{"compound": "AgAuSc", "space_group": "P4/mmm", "method": "r²SCAN", "DOS within ~0.2 eV of E_F [states/eV per atom]": 0.372, "G_H [GPa]": 43.75, "VRH-averaged elastic modulus E [GPa]": 116.5, "single-crystal elastic constant C11 [GPa]": 137.6, "single-crystal elastic constant C12 [GPa]": 110.2, "single-crystal elastic constant C13 [GPa]": 85.19}
{"compound": "PtSe₃TeZr", "space_group": "Cm", "system": "at 1.5 GPa", "method": "vdW-DF-C09", "DOS within ~0.2 eV of E_F [states/eV per atom]": 0.253}
{"compound": "WFe2Zn", "space_group": "P4/mmm", "method": "HSE12", "DOS within ~0.2 eV of E_F [states/eV per atom]": 0.449, "degree of spin polarisation around E_F [%]": -34.37, "maximum local spin moment [μB]": 3.272}
{"compound": "Cr3Si-type triniobium aluminide", "system": "at 3 GPa", "method": "MS1", "DOS within ~0.2 eV of E_F [states/eV per atom]": 1.456}
{"compound": "SnPbGe2", "space_group": "Pmc21", "method": "rSCAN", "DOS within ~0.2 eV of E_F [states/eV per atom]": 0.060}
{"compound": "B2 RuTi", "system": "shear strain of +4.5% between the [110] and [001] directions", "method": "GGA-PBEsol", "DOS within ~0.2 eV of E_F [states/eV per atom]": 0.254, "mean Fermi velocity ⟨v_F⟩ [10⁵ m/s]": 7.279, "E_strained − E_unstrained [meV atom⁻¹]": 8.171, "shear stress σ_s [GPa]": 4.154}
{"compound": "AgCu₅Ru₂", "space_group": "P3m1", "method": "GGA-PBEsol", "DOS within ~0.2 eV of E_F [states/eV per atom]": 0.808}
{"compound": "AuNi₃", "space_group": "I4/mmm", "method": "GGA-PBEsol", "DOS within ~0.2 eV of E_F [states/eV per atom]": 1.683, "degree of spin polarisation around E_F [%]": -76.81, "maximum local spin moment [μB]": 0.534}